First-principles data

1. SiOCH model surface of methylated a-SiO2 (2.8 Si-CH3/nm², 1.4 OH/nm²), tris(acetylacetonato)iridium adsorbed on a full inhibitor layer of (dimethylamino)trimethylsilane (bound by SiMe3(NMe2) + H* → SiC3H9* + C2H7N; 0.7 per nm²), 1.45 nm² surface unit cell, gas-phase pressure of 10 Pa: transition-state theory on ωB97M-V//r²SCAN+rVV10 (remark: not checked against measurements; crowded by its periodic images; one patch of a glass that a learned potential made; the slab may have a lower form; with estimated vibrations) log10 θeq of the intact molecule at 250 °C, neglecting reactions -4.8
2. disordered RuO2 adlayer on Ru(0001) with surface OH coverage of 3.8 per nm² (model of native RuOx on Ru), HfCl4 adsorbed on a full inhibitor layer of (dimethylamino)trimethylsilane (bound by SiMe3(NMe2) + H* → SiC3H9* + C2H7N; 2.5 per nm²), 1.57 nm² surface unit cell, gas-phase pressure of 10 Pa: transition-state theory on rev-vdW-DF2//r²SCAN+rVV10 (remark: not checked against measurements; its electronic state is in doubt; one patch of a glass that a learned potential made; with estimated vibrations) log10 θeq of the intact molecule at 250 °C, neglecting reactions -10.1
3. amorphous HfO2 surface with an OH density of 6.7 nm⁻², HfCl4 adsorbed on a full inhibitor layer of trimethoxy(propyl)silane (bound by Si(nPr)(OMe)3 + H* → SiC5H13O2* + CH4O; 2.5 per nm²), 1.19 nm² surface unit cell, gas-phase pressure of 10 Pa: transition-state theory on HSE06-D3(BJ)//r²SCAN+rVV10 (remark: not checked against measurements; it binds more strongly between the inhibitors; one patch of a glass that a learned potential made; rates may be too high at low temperature; with estimated vibrations) log10 θeq of the intact molecule at 250 °C, neglecting reactions -3.7
4. clean W(110), AlCl3 adsorbed on a full inhibitor layer of butanethiol (bound by BuSH → C4H9* + S* + ½ H2; 2.7 per nm²), 1.48 nm² surface unit cell, gas-phase pressure of 10 Pa: transition-state theory on optB88-vdW//r²SCAN+rVV10 (remark: not checked against measurements; the inhibitors move aside, over an unknown barrier; with estimated vibrations) log10 θeq of the intact molecule at 250 °C, neglecting reactions 0.0
5. bare Ru(0001), bis(cyclopentadienyl)ruthenium adsorbed on a full inhibitor layer of ethanol (bound by EtOH → C2H5O* + ½ H2; 5.7 per nm²), less one molecule per cell,, 1.57 nm² cell, gas at 10 Pa: transition-state theory on optB88-vdW//r²SCAN+rVV10 (remark: not checked against measurements; with estimated vibrations) log10 θeq of the intact molecule at 250 °C, neglecting reactions -5.9
6. clean Co(0001), HfCl4 adsorbed on a full inhibitor layer of acetylacetone (enol) (bound by Hacac → C5H7O2* + ½ H2; 2.7 per nm²), 1.47 nm² surface unit cell, gas-phase pressure of 10 Pa: transition-state theory on rev-vdW-DF2//r²SCAN+rVV10 (remark: not checked against measurements; with estimated vibrations) log10 θeq of the intact molecule at 250 °C, neglecting reactions -10.2
7. amorphous Al2O3 surface with an OH density of 7.2 nm⁻², MoCl5 adsorbed on a full inhibitor layer of HCOOH (bound by HCOOH + OH* → CHO2* + H2O; 4.5 per nm²), less one molecule per cell,, 1.11 nm² surface unit cell, gas-phase pressure of 10 Pa: transition-state theory on optB88-vdW//r²SCAN+rVV10 (remark: not checked against measurements; one patch of a glass that a learned potential made; the slab has a lower form; with estimated vibrations) log10 θeq of the intact molecule at 400 °C, neglecting reactions -1.7
8. amorphous Si3N4, surface groups: 4.3 NH2/nm² + 4.3 NH/nm², methoxo(methyl)bis(methylcyclopentadienyl)hafnium adsorbed on a full inhibitor layer of acetic acid (bound by AcOH + NH2* → C2H3O2* + NH3; 4.3 per nm²), less one molecule per cell,, 1.16 nm² surface unit cell, gas-phase pressure of 10 Pa: transition-state theory on optB88-vdW//r²SCAN+rVV10 (remark: not checked against measurements; one patch of a glass that a learned potential made; the slab has a lower form; with estimated vibrations) log10 θeq of the intact molecule at 250 °C, neglecting reactions -2.9
9. TiN (100), bare, bis(ethylcyclopentadienyl)ruthenium adsorbed on a full inhibitor layer of ethanol (bound by EtOH → C2H5O* + ½ H2; 6.7 per nm²), 1.78 nm² surface unit cell, gas-phase pressure of 10 Pa: transition-state theory on r²SCAN+rVV10 (remark: not checked against measurements; with estimated vibrations) log10 θeq of the intact molecule at 250 °C, neglecting reactions -9.2
10. clean Cu(111), methoxytrimethylsilane adsorbed, 0.88 nm² surface unit cell, gas-phase pressure of 10 Pa: transition-state theory on rev-vdW-DF2//r²SCAN+rVV10 (remark: this method missed its lab check on desorption) log10 θeq of the intact molecule at 250 °C, neglecting reactions -9.2
11. clean Mo(110), tricarbonyl(trimethylenemethane)ruthenium adsorbed on a full inhibitor layer of acetic acid (bound by AcOH → C2H3O* + O* + ½ H2; 3.9 per nm²), less one molecule per cell,, 1.54 nm² surface unit cell, gas-phase pressure of 10 Pa: transition-state theory on optB88-vdW//r²SCAN+rVV10 (remark: not checked against measurements; it binds more strongly between the inhibitors; rates may be too high at low temperature; with estimated vibrations) log10 θeq of the intact molecule at 250 °C, neglecting reactions -8.8
12. Cu2O(100) with 5.6×10¹⁴ cm⁻² bridging OH (copper native oxide model), MoCl5 adsorbed on a full inhibitor layer of acetylacetone (enol) (bound by Hacac + OH* → C5H7O2* + H2O; 2.8 per nm²), less one molecule per cell,, 1.43 nm² surface unit cell, gas-phase pressure of 10 Pa: transition-state theory on optB88-vdW//r²SCAN+rVV10 (remark: not checked against measurements; with estimated vibrations) log10 θeq of the intact molecule at 400 °C, neglecting reactions 0.0
13. native oxide of Co metal (wurtzite CoO(0001) model, 5.7 bridging OH groups per nm²), H2 adsorbed on a full inhibitor layer of acetylacetone (enol) (bound by Hacac + OH* → C5H7O2* + H2O; 2.8 per nm²), 1.40 nm² surface unit cell, gas-phase pressure of 10 Pa: transition-state theory on optB88-vdW//r²SCAN+rVV10 (remark: r2SCAN+rVV10 missed its lab check on layers' densities and losses; this method nearly closes the oxide's gap) log10 θeq of the intact molecule at 250 °C, neglecting reactions -7.8
14. hydroxylated m-ZrO2(-111) with 4.5 bridging OH/nm², MoO2Cl2 adsorbed on a full inhibitor layer of butanal (bound by butanal + H* → C4H9O*; 3.0 per nm²), 1.33 nm² surface unit cell, gas-phase pressure of 10 Pa: transition-state theory on HSE06-D3(BJ)//r²SCAN+rVV10 (remark: not checked against measurements; it binds more strongly between the inhibitors; rates may be too high at low temperature; with estimated vibrations) log10 θeq of the intact molecule at 400 °C, neglecting reactions -3.7
15. amorphous Ta2O5 surface with an OH density of 4.7 nm⁻², MoCl5 adsorbed on a full inhibitor layer of butylphosphonic acid (bound by BuPO3H2 + OH* → PC4H10O3* + H2O; 4.7 per nm²), less one molecule per cell,, 1.27 nm² surface unit cell, gas-phase pressure of 10 Pa: transition-state theory on optB88-vdW//r²SCAN+rVV10 (remark: not checked against measurements; one patch of a glass that a learned potential made; the reference layer relaxed to a lower form; the slab has a lower form; with estimated vibrations) log10 θeq of the intact molecule at 400 °C, neglecting reactions -4.3
16. clean Pt(111), MoCl5 adsorbed on a full inhibitor layer of bis(dimethylamino)dimethylsilane (bound by SiMe2(NMe2)2 → SiC6H17N2* + ½ H2; 1.2 per nm²), less one molecule per cell,, 1.67 nm² surface unit cell, gas-phase pressure of 10 Pa: transition-state theory on rev-vdW-DF2//r²SCAN+rVV10 (remark: not checked against measurements; its electronic state is in doubt; with estimated vibrations) log10 θeq of the intact molecule at 400 °C, neglecting reactions 0.0